Calculated properties

crystal; symmetry; functional; formation enthalpy [eV/atom]
Cu₃Ag₂Ga₈; P2/m, no. 10; DFT-r2SCAN; 0.01
ordered LaIn₀.₇₅Ga₀.₂₅; Pmm2, no. 25; DFT-r2SCAN; -0.64
EuZr(BO₃)₂; R3̄, no. 148; DFT-r2SCAN; -3.14
La₅NS₄; R3̄m, no. 166; DFT-r2SCAN; -2.24